When a carbon self-interstitial adjacent to a magnesium-for-silicon substitution (C<sub>i</sub>–Mg<sub>Si</sub>) in 4H-SiC in P6<sub>3</sub>mc (4H polytype, charge -1, spin 1/2, on the quasi-cubic site of Si, about Cs symmetry, nucleus: Si with 4 C at 1.82 to 1.91 Å, 3.28 Å from the atom with the most spin, mean of 2 alike) is calculated with DD-PBE0 on HSE06 geometries (remark: rough, as it's sensitive to the k-mesh; the isotropic part lacks core polarization), the isotropic part of the ²⁹Si hyperfine tensor is -11.8 MHz and the A<sub>dip</sub>(²⁹Si) (A∥ = A<sub>iso</sub> + 2A_dip) is -0.16 MHz.